Calculated properties

Calculations on a Ga atom (bonded to 5 O; 3.73 Å from the defect) at interstitial H (charge +1; as a hydroxyl; nearest metals Ga at 2.4 Å, Ga at 2.5 Å, Ga at 2.5 Å, Ga at 2.6 Å and Zn at 2.8 Å) in a-InGaZnO4 (low density, 5.24 g/cc) with r²SCAN (remark: such values missed their lab check; a learned potential made the glass) yield a ⁷¹Ga quadrupolar coupling constant C_Q of -21.0 MHz and a quadrupolar asymmetry parameter ηQ of 0.48.